Task: estimate the DFT-r2SCAN result for In substituting for Ga in CuGa4Al (space group I4/mcm) (6.25% In).
Answer: density of states within about 0.4 eV of the Fermi level 0.293 states/eV per atom

Task: estimate the r2SCAN+rVV10 result for V<sub>5</sub>Mn<sub>6</sub>Ge (space group Cmmm, #65) (remark: doubtful).
Answer: density of states within about 0.4 eV of the Fermi level 0.467 states/eV per atom, spin polarisation near the Fermi level 25.29 % and largest spin moment on one atom 2.973 μB